{"compound": "CuAuHf4", "space_group": "C2/m", "system": "(100)-oriented surface, slab thickness = 11.4 Å", "method": "PBE", "mean distance to the nearest neighbour [Å]": 2.840, "distance between the film's outermost nuclei [Å]": 9.274, "shortest distance between two atoms [Å]": 2.764}
{"compound": "TlMo3Se3", "space_group": "P63/m", "system": "(0001)-oriented surface, slab thickness = 8.9 Å", "method": "PBEsol", "mean distance to the nearest neighbour [Å]": 2.655, "distance between the film's outermost nuclei [Å]": 6.800, "shortest distance between two atoms [Å]": 2.504}
{"compound": "B27 TiSi", "system": "(001)-oriented surface, slab thickness = 5.0 Å", "method": "PBEsol", "mean distance to the nearest neighbour [Å]": 2.455, "distance between the film's outermost nuclei [Å]": 4.315, "shortest distance between two atoms [Å]": 2.373}
{"compound": "TiLa2MgO6", "space_group": "P21/c", "system": "(010)-oriented surface, slab thickness = 8.4 Å", "method": "PBEsol", "mean distance to the nearest neighbour [Å]": 2.017, "distance between the film's outermost nuclei [Å]": 7.455, "shortest distance between two atoms [Å]": 1.834}
{"compound": "PtIrSi2", "space_group": "Pmn21", "system": "(100)-oriented surface, slab thickness = 7.1 Å", "method": "PBEsol", "mean distance to the nearest neighbour [Å]": 2.341, "distance between the film's outermost nuclei [Å]": 5.224, "shortest distance between two atoms [Å]": 2.300}
{"compound": "CoNiAl2", "space_group": "P21", "system": "(001) surface, 9.1 Å film", "method": "r2SCAN", "mean distance to the nearest neighbour [Å]": 2.359, "distance between the film's outermost nuclei [Å]": 8.274, "shortest distance between two atoms [Å]": 2.323}
{"compound": "SnBaS2", "space_group": "P21/c", "system": "(010)-oriented surface, slab thickness = 6.2 Å", "method": "r2SCAN", "mean distance to the nearest neighbour [Å]": 2.678, "distance between the film's outermost nuclei [Å]": 3.079, "shortest distance between two atoms [Å]": 2.526}
{"compound": "ordered In0.5Ga0.5P0.25As0.75", "space_group": "Cm", "system": "(010)-oriented surface, slab thickness = 10.3 Å", "method": "PBEsol", "mean distance to the nearest neighbour [Å]": 2.454, "distance between the film's outermost nuclei [Å]": 9.055, "shortest distance between two atoms [Å]": 2.344}
{"compound": "ZnMg2O3", "space_group": "P-3m1", "system": "(10-10)-oriented surface, slab thickness = 10.4 Å", "method": "PBEsol", "mean distance to the nearest neighbour [Å]": 1.991, "distance between the film's outermost nuclei [Å]": 9.457, "shortest distance between two atoms [Å]": 1.872}
{"compound": "Pb", "system": "(0001)-cut slab, thickness ≈ 15 Å, Cd substituted for the outermost Pb", "method": "PBE", "mean distance to the nearest neighbour [Å]": 3.456, "height between the outermost atoms [Å]": 11.47, "distance from a replaced site to the nearest atom of the rest of the film [Å]": 3.443}
{"compound": "In3Mg", "space_group": "I4/mmm", "system": "(100)-oriented surface, slab thickness = 9.2 Å", "method": "PBE", "mean distance to the nearest neighbour [Å]": 3.232, "distance between the film's outermost nuclei [Å]": 7.095, "shortest distance between two atoms [Å]": 3.174}
{"compound": "Cd3Nb", "space_group": "Pm-3m", "system": "(111)-oriented surface, slab thickness = 9.8 Å", "method": "PBEsol", "mean distance to the nearest neighbour [Å]": 2.857, "distance between the film's outermost nuclei [Å]": 7.688, "shortest distance between two atoms [Å]": 2.814}
{"compound": "ordered In0.5Al0.5As", "space_group": "P3m1", "system": "(11-20)-oriented surface, slab thickness = 8.3 Å", "method": "r2SCAN", "mean distance to the nearest neighbour [Å]": 2.482, "distance between the film's outermost nuclei [Å]": 6.970, "shortest distance between two atoms [Å]": 2.414}
{"compound": "stishovite (SiO2)", "space_group": "P42/mnm", "system": "(100)-oriented surface, slab thickness = 4.2 Å", "method": "PBEsol", "mean distance to the nearest neighbour [Å]": 1.697, "distance between the film's outermost nuclei [Å]": 3.852, "shortest distance between two atoms [Å]": 1.690}
{"compound": "HfScSi", "space_group": "P63/mmc", "system": "(10-10)-oriented surface, slab thickness = 12.1 Å", "method": "PBEsol", "mean distance to the nearest neighbour [Å]": 2.749, "distance between the film's outermost nuclei [Å]": 11.27, "shortest distance between two atoms [Å]": 2.639}
{"compound": "monoclinic InSe", "system": "nanosheet, thickness 1 layer", "method": "r²SCAN+D3(BJ)", "mean distance to the nearest neighbour [Å]": 2.650, "height between the outermost atoms [Å]": 3.376, "lattice constant a [Å]": 4.036, "lattice constant b [Å]": 11.08}
{"compound": "AlB3P2As2", "space_group": "R3m", "system": "(11-20) surface, 5.1 Å film", "method": "LDA", "mean distance to the nearest neighbour [Å]": 1.991, "distance between the film's outermost nuclei [Å]": 4.283, "shortest distance between two atoms [Å]": 1.883}
{"compound": "TaNbWC3", "space_group": "I4mm", "system": "(110) surface, 4.4 Å film", "method": "LDA", "mean distance to the nearest neighbour [Å]": 2.093, "distance between the film's outermost nuclei [Å]": 2.285, "shortest distance between two atoms [Å]": 2.047}
{"compound": "ordered Al0.375Ga0.625Te0.5Se0.25S0.25", "system": "nanosheet", "method": "PBEsol", "mean distance to the nearest neighbour [Å]": 2.459, "height between the outermost atoms [Å]": 5.143, "lattice constant a [Å]": 7.740, "lattice constant b [Å]": 13.32, "mean distance from Ga to its 4 nearest neighbours [Å]": 2.533, "mean distance from Al to its 4 nearest neighbours [Å]": 2.509}
{"compound": "Na3ClI2", "space_group": "P-3m1", "system": "(11-20)-oriented surface, slab thickness = 4.4 Å", "method": "PBE", "mean distance to the nearest neighbour [Å]": 2.841, "distance between the film's outermost nuclei [Å]": 2.826, "shortest distance between two atoms [Å]": 2.651}
{"compound": "Pt3Ge2", "space_group": "Cmcm", "system": "(100)-oriented surface, slab thickness = 7.1 Å", "method": "PBE", "mean distance to the nearest neighbour [Å]": 2.509, "distance between the film's outermost nuclei [Å]": 5.258, "shortest distance between two atoms [Å]": 2.455}
{"compound": "L12 Pt3Zn", "system": "(111)-oriented surface, slab thickness = 6.8 Å", "method": "PBE", "mean distance to the nearest neighbour [Å]": 2.746, "distance between the film's outermost nuclei [Å]": 4.646, "shortest distance between two atoms [Å]": 2.734}
{"compound": "GaS", "space_group": "R3m", "system": "nanosheet, thickness 1 layer", "method": "PBE+D3(BJ)", "mean distance to the nearest neighbour [Å]": 2.357, "height between the outermost atoms [Å]": 4.671, "lattice constant a [Å]": 3.606}
{"compound": "α-CdSO4", "space_group": "Pmn21", "system": "(100) surface, 16.4 Å film", "method": "PBE", "mean distance to the nearest neighbour [Å]": 1.621, "distance between the film's outermost nuclei [Å]": 15.49, "shortest distance between two atoms [Å]": 1.483}